{"formula": "monoclinic HfO2", "case": "silicon on the hafnium site, neutral, Si relaxed off the site", "xc": "GGA-PBEsol", "remark": "rough, as an atom is too loosely held to be harmonic", "stretching force constant between Si and O (the nearest O among the neighbors of Si and of its starting site) [eV/Å²]": 17.3, "stretching force constant between Si and O (the 2nd nearest O among the neighbors of Si and of its starting site) [eV/Å²]": 14.7, "stretching force constant between Si and O (the 3rd to 4th nearest O among the neighbors of Si and of its starting site) [eV/Å²]": 9.6, "stretching force constant between Si and O (the 5th nearest O among the neighbors of Si and of its starting site) [eV/Å²]": -4.0, "stretching force constant between Si and O (the 6th nearest O among the neighbors of Si and of its starting site) [eV/Å²]": -3.5, "stretching force constant between Si and O (the 7th nearest O among the neighbors of Si and of its starting site) [eV/Å²]": -1.4}